DFT results

Crystal & Space group & Case & Method & Remark & E$_{vac}$ − E$_{VBM}$ [eV] \\
\hline
K4SnO4 & P-1 & (101) surface & r²SCAN & - & 3.54 \\
(11$\bar{2}$0)-oriented MgZnTeSe surface & P3m1, no. 156 & - & r²SCAN & - & 5.72 \\
(0001)-oriented Al$_{6}$C$_{3}$N$_{2}$ surface & R$\bar{3}$m, no. 166 & - & r²SCAN & - & 4.81 \\
(30$\bar{1}$)-oriented Cd$_{2}$Zn$_{2}$TeS$_{3}$ surface & C2, no. 5 & - & r2SCAN+rVV10 & - & 5.95 \\
(110)-oriented Mg$_{2}$CdO$_{3}$ surface & I4/mmm, no. 139 & - & r2SCAN+rVV10 & - & 4.63 \\
(100)-oriented LiHgVO$_{4}$ surface & Cmcm, no. 63 & - & r2SCAN+rVV10 & - & 7.26 \\
CdSO4 & Cmcm & (112) surface & r²SCAN & - & 8.04 \\
DyMoO4Br & P-1 & (100) surface & r²SCAN & 4f levels left out & 7.98 \\
BaZnTe2O7 & Ama2, orthorhombic & (010) surface & r²SCAN & - & 4.86 \\
(0001)-oriented InGeS surface & R$\bar{3}$m, no. 166 & - & r2SCAN+rVV10 & - & 5.71 \\
(101)-oriented Nd$_{4}$Cu$_{2}$O$_{7}$ surface & C2/m, no. 12 & - & r2SCAN+U & 4f levels left out & 4.95 \\
(10$\bar{1}$1)-oriented TlBS$_{2}$ surface & R$\bar{3}$c, no. 167 & - & r2SCAN+rVV10 & - & 5.28 \\
(010)-oriented SiTe surface & Cmc2$_{1}$, no. 36 & - & r2SCAN+rVV10 & - & 4.70 \\
(0001)-oriented hexagonal perovskite Ba$_{5}$Nb$_{4}$O$_{15}$ surface & - & - & r²SCAN & - & 5.06 \\
(010)-oriented Ba$_{2}$TiOF$_{6}$ surface & Cc, no. 9 & - & r2SCAN+U+rVV10 & - & 7.50 \\
(100)-oriented Zn$_{5}$Te$_{4}$Se surface & Imm2, no. 44 & - & r2SCAN+rVV10 & - & 5.50 \\
(100)-oriented RhSbSe surface & P2$_{1}$3, no. 198 & - & r2SCAN+rVV10 & - & 5.06 \\
HoGaO3 & Pnma & (121) surface & r2SCAN+rVV10 & 4f levels left out & 6.67 \\
(201)-oriented BaPd$_{2}$S$_{4}$ surface & P2$_{1}$/m, no. 11 & - & r2SCAN+rVV10 & - & 4.66 \\
(010)-oriented ZnAlON surface & Pca2$_{1}$, no. 29 & - & r²SCAN & - & 5.78 \\
Ca3In2O6 & Pbam & (010) surface & r²SCAN & - & 5.85 \\
(010)-oriented Hg$_{2}$CdTe$_{2}$Se surface & Imm2, no. 44 & - & r²SCAN & - & 5.33 \\
beta-Ga2Se3 & Cc & (010) surface & r2SCAN+rVV10 & - & 5.64 \\
(110)-oriented Ga$_{2}$GeTe surface & I$\bar{4}$2d, no. 122 & - & PBEsol & - & 4.59 \\
(10$\bar{1}$)-oriented LuWN$_{2}$ surface & P$\bar{1}$, no. 2 & - & r2SCAN+rVV10 & - & 2.47 \\
RbLaS4 & P4/nbm, tetragonal & (110) surface & r²SCAN & - & 5.69 \\
(10$\bar{2}$)-oriented LaGeS$_{3}$ surface & P2$_{1}$/c, no. 14 & - & r²SCAN & - & 5.48 \\
BaZn(BO3)F & P-6 & (0001) surface & r2SCAN+rVV10 & - & 4.65 \\
(011)-oriented low-cristobalite GaPO$_{4}$ surface & - & - & r²SCAN & - & 8.23 \\
(110)-oriented In$_{2}$GeTe surface & I$\bar{4}$2d, no. 122 & - & r2SCAN+rVV10 & - & 4.82 \\
(103)-oriented La$_{2}$O$_{2}$Te surface & I4/mmm, no. 139 & - & r2SCAN+rVV10 & - & 3.69 \\
Na3Mg2SbS6 & C2/m & (131) surface & r²SCAN & - & 5.58 \\